According to r²SCAN+rVV10, a freestanding (100)-oriented monoclinic Hf₀.₅Zr₀.₅O₂ (P21/c) thin film with a thickness of 5 cation layers (alternately stacked hafnium and zirconium planes, uncoated) (remark: not checked against measurements) has an average bond length of 2-fold coordinated O at the surface with the lower vacuum level of 2.04 Å, a mean net Bader charge of O with 2 nearest-neighbor cations at the face with the lower E_vac of -1.27 e, an average bond length of 3-fold coordinated O at the surface with the lower vacuum level of 2.08 Å and a mean net Bader charge of O with 3 nearest-neighbor cations at the face with the lower E_vac of -1.30 e.
At the r²SCAN+rVV10 level, a vacuum-separated HfO₂ (001) slab containing 6 cation planes and constructed from the antipolar orthorhombic structure (space group Pbca) (indices based on a 10.0 × 5.2 × 5.0 Å unit cell, -1.5% in-plane biaxial strain, no adsorbates) (remark: not checked against measurements) shows an average bond length of 2-fold coordinated surface O of 1.97 Å, a mean Bader charge qB of μ_2-O at the surface of -1.23 e, an average bond length of 3-fold coordinated surface O of 2.10 Å, a mean Bader charge qB of μ_3-O at the surface of -1.29 e, an average bond length of 4-fold coordinated surface O of 2.17 Å and a mean Bader charge qB of μ_4-O at the surface of -1.32 e.